Q: What does r²SCAN, with faces that a learned potential relaxed and DFT didn't give for RbY3(CN2)5 (space group No. 52)?
A: The formation energy of a 5 nm nanoparticle from MLIP-relaxed slabs (no DFT relaxation) is -0.791 eV/atom.

Task: estimate the r²SCAN+rVV10, with faces that a learned potential relaxed and DFT didn't result for Be15Se17 (space group No. 35).
Answer: formation energy of a 5 nm nanoparticle from MLIP-relaxed slabs (no DFT relaxation) -0.769 eV/atom

Q: What does r²SCAN+rVV10, with faces that a learned potential relaxed and DFT didn't give for Cs2LiCuTeSe (space group P4/nmm)?
A: The formation energy of a 5 nm nanoparticle from MLIP-relaxed slabs (no DFT relaxation) is -0.945 eV/atom.

Task: estimate the r²SCAN, with faces that a learned potential relaxed and DFT didn't result for NdRuSiF (space group No. 129) (face: (0 0 1)).
Answer: formation energy of a 5 nm nanoparticle from MLIP-relaxed slabs (no DFT relaxation) -1.812 eV/atom

Task: estimate the r²SCAN, with faces that a learned potential relaxed and DFT didn't result for potassium metagallate (KGaO2) (space group No. 122) (face: (0 0 1)).
Answer: formation energy of a 5 nm nanoparticle from MLIP-relaxed slabs (no DFT relaxation) -1.909 eV/atom

Q: What does r²SCAN, with faces that a learned potential relaxed and DFT didn't give for ZrCu4Cd (space group F-43m) (face: (1 0 0))?
A: The formation energy of a 5 nm nanoparticle from MLIP-relaxed slabs (no DFT relaxation) is 0.045 eV/atom.

Task: estimate the r²SCAN, with faces that a learned potential relaxed and DFT didn't result for Fe4Ga4B (space group No. 124).
Answer: formation energy of a 5 nm nanoparticle from MLIP-relaxed slabs (no DFT relaxation) 0.109 eV/atom

Q: What does r²SCAN, with faces that a learned potential relaxed and DFT didn't give for germanium(IV) oxide (GeO2) (space group No. 87)?
A: The formation energy of a 5 nm nanoparticle from MLIP-relaxed slabs (no DFT relaxation) is -1.675 eV/atom.

Q: What does r²SCAN, with faces that a learned potential relaxed and DFT didn't give for Y3Sb5O12 (space group No. 217)?
A: The formation energy of a 5 nm nanoparticle from MLIP-relaxed slabs (no DFT relaxation) is -2.284 eV/atom.

Task: estimate the r²SCAN+U, with faces that a learned potential relaxed and DFT didn't result for Mg4V2O9 (space group Ibam).
Answer: formation energy of a 5 nm nanoparticle from MLIP-relaxed slabs (no DFT relaxation) -2.588 eV/atom

Q: What does r²SCAN, with faces that a learned potential relaxed and DFT didn't give for YAP (yttrium monoaluminate)?
A: The formation energy of a 5 nm nanoparticle from MLIP-relaxed slabs (no DFT relaxation) is -3.487 eV/atom.

Q: What does PBEsol, with faces that a learned potential relaxed and DFT didn't give for KMn4O8 (space group I4/m)?
A: The formation energy of a 5 nm nanoparticle from MLIP-relaxed slabs (no DFT relaxation) is -1.768 eV/atom.

Task: estimate the r²SCAN, with faces that a learned potential relaxed and DFT didn't result for Cu2CdGaO4 (space group No. 121) (face: (0 0 1)).
Answer: formation energy of a 5 nm nanoparticle from MLIP-relaxed slabs (no DFT relaxation) -1.075 eV/atom

Q: What does r²SCAN, with faces that a learned potential relaxed and DFT didn't give for K2Si2O5 (space group Ibam)?
A: The formation energy of a 5 nm nanoparticle from MLIP-relaxed slabs (no DFT relaxation) is -2.604 eV/atom.

Task: estimate the r²SCAN, with faces that a learned potential relaxed and DFT didn't result for VNiB (space group No. 62).
Answer: formation energy of a 5 nm nanoparticle from MLIP-relaxed slabs (no DFT relaxation) -0.328 eV/atom

Task: estimate the PBEsol, with faces that a learned potential relaxed and DFT didn't result for Li3Ir8Ge5 (space group No. 221).
Answer: formation energy of a 5 nm nanoparticle from MLIP-relaxed slabs (no DFT relaxation) -0.142 eV/atom

Q: What does r²SCAN+rVV10, with faces that a learned potential relaxed and DFT didn't give for Ga7As5Se3 (space group No. 198)?
A: The formation energy of a 5 nm nanoparticle from MLIP-relaxed slabs (no DFT relaxation) is -0.371 eV/atom.

Q: What does r²SCAN, with faces that a learned potential relaxed and DFT didn't give for barium magnesium orthosilicate (BaMgSiO4) (space group No. 198)?
A: The formation energy of a 5 nm nanoparticle from MLIP-relaxed slabs (no DFT relaxation) is -3.004 eV/atom.

Task: estimate the r²SCAN+rVV10, with faces that a learned potential relaxed and DFT didn't result for NaLiSiB3 (space group No. 166).
Answer: formation energy of a 5 nm nanoparticle from MLIP-relaxed slabs (no DFT relaxation) -0.065 eV/atom

Q: What does r²SCAN, with faces that a learned potential relaxed and DFT didn't give for KTiON (space group P4/nmm) (face: (0 0 1))?
A: The formation energy of a 5 nm nanoparticle from MLIP-relaxed slabs (no DFT relaxation) is -2.032 eV/atom.

Task: estimate the r²SCAN+rVV10, with faces that a learned potential relaxed and DFT didn't result for Ba3Ir2O9 (space group R-3c).
Answer: formation energy of a 5 nm nanoparticle from MLIP-relaxed slabs (no DFT relaxation) -1.894 eV/atom

Task: estimate the r²SCAN+rVV10, with faces that a learned potential relaxed and DFT didn't result for Be8Se9 (space group No. 8).
Answer: formation energy of a 5 nm nanoparticle from MLIP-relaxed slabs (no DFT relaxation) -0.753 eV/atom

Q: What does r²SCAN+rVV10, with faces that a learned potential relaxed and DFT didn't give for Ba4Ti2O7(O2) (space group No. 129)?
A: The formation energy of a 5 nm nanoparticle from MLIP-relaxed slabs (no DFT relaxation) is -3.046 eV/atom.

Task: estimate the r²SCAN, with faces that a learned potential relaxed and DFT didn't result for SrPtO3 (space group No. 61).
Answer: formation energy of a 5 nm nanoparticle from MLIP-relaxed slabs (no DFT relaxation) -1.588 eV/atom